According to r2SCAN+U, MgIn2VO6 (space group P1, #1) (absolute temperature 600 K) has a frequency below which heat is carried in 100 nm grains (50%) of 74 cm-1 and a frequency below which heat is carried in 100 nm grains (90%) of 213 cm-1.

At the DFT (r2SCAN) level, Mg3InGaO6 (space group R3m) shows a mean on site force constant (Mg) of 207 N/m, a mean on site force constant (In) of 260 N/m, a mean on site force constant (Ga) of 336 N/m and a mean on site force constant (O) of 212 N/m.

At the HSE06 with spin–orbit coupling level, electron carriers in YScGe2O7 (space group C2, #5) shows a Seebeck coefficient at 600 K (doping 1e+18 per cm³) of -488 μV/K, a Seebeck coefficient at 600 K (doping 1e+19 per cm³) of -292 μV/K and a Seebeck coefficient at 600 K (doping 1e+20 per cm³) of -119 μV/K.

According to r2SCAN+rVV10, Rb2K2HgSb2 (space group R-3m) has a mean on site force constant (Rb) of 22 N/m, a mean on site force constant (K) of 21 N/m, a mean on site force constant (Hg) of 90 N/m and a mean on site force constant (Sb) of 70 N/m.